2H-WSe₂, pair made of a H interstitial defect and W-site Ta, 2H, lattice fixed at experiment, q = 0, C2v
functional: r2SCAN meta-GGA
mean distance from H to 2 W neighbours (for the defect's H): 1.890 Å
net spin moment: 0 μB